Rh₂IrGa₄ in #65 / r²SCAN / average Bader volume of Rh: 17.0 Å3 / average Bader volume of Ir: 20.4 Å3 / average Bader volume of Ga: 12.6 Å3
SrLa₂Te₃ in #71 / r²SCAN+rVV10 / volume-normalized absorption cross section of a small nanosphere in water (400–700 nm): 11 μm²/μm³ / volume-normalized absorption cross section of a small nanosphere in water (700–1350 nm): 24 μm²/μm³
C₉H₇ClF₃NO₄S in #2 / r²SCAN+rVV10 / energy above the convex hull: 292 meV per atom / E_coh per atom: 4.77 eV/atom / ρ: 1.88 g/cm3
Hf₃Au in #223 / r²SCAN / shortest Hf–Hf bond length: 2.72 angstrom / nearest-neighbour bond length d(Hf–Au): 3.04 angstrom
Cs₃Pb₂I₂Br₅ in #139 / HSE06 / calculated minimum vertical gap between the valence and conduction bands: 2.52 eV / calculated SOC-corrected band gap: 1.54 eV / calculated minimum direct band gap with spin-orbit coupling: 1.54 eV
K₂SmP₂S₇ in #5 / r²SCAN+rVV10 / elastic constant C44: 1.0 GPa / elastic constant C55: 2.8 GPa / elastic constant C66: 14.5 GPa / elastic constant C15: 3.8 GPa / elastic constant C25: 2.9 GPa / elastic constant C35: 3.8 GPa
BaScZn₄ in #191 / r²SCAN / unscreened Drude plasma frequency ħω_p: 3.15 eV / lowest principal unscreened plasma frequency: 1.53 eV / lowest plasmon energy: 10.98 eV / −Re(ε)/Im(ε) at a wavelength of 633 nm: 0.15 / solar energy absorption of an opaque layer: 44 % / luminous transmittance of a 10 nm thick film: 33 %
Pd₅Sb₂ in #12 / r²SCAN / plasma frequency: 4.51 eV / Fermi velocity vF (rms): 5.60 ×10⁵ m/s / figure of merit ρ0λ: 14.6 ×10⁻¹⁶ Ω m² / smallest intraband plasma frequency: 4.06 eV / max. plasma freq.: 5.11 eV / ρλ product along the best axis: 12.0 ×10⁻¹⁶ Ω m²
Au₇Ga₂ in #189 / r²SCAN / ρ: 16.3 g/cm3
ordered BaMg₀.₅Zn₁.₅Pt₂ in #115 / r²SCAN / Fermi-level DOS projected onto Ba 5d orbitals (per eV per Ba atom): 0.41 / Fermi-level DOS projected onto Pt 5d orbitals (per eV per Pt atom): 0.17 / Fermi-level DOS projected onto Zn 3d orbitals (per eV per Zn atom): 0.006
Mg₂ZnTe₃ in #9 / GW (G0W0@r²SCAN) / calculated minimum vertical gap between the valence and conduction bands: 3.53 eV / quasiparticle renormalization factor Z at the VBM: 0.78 / QP weight at the CBM: 0.81 / calculated SOC-corrected band gap: 3.28 eV / calculated minimum direct band gap with spin-orbit coupling: 3.28 eV
La₂PdGa₃ in #194 / r²SCAN / mean atomic volume: 21 Å³/atom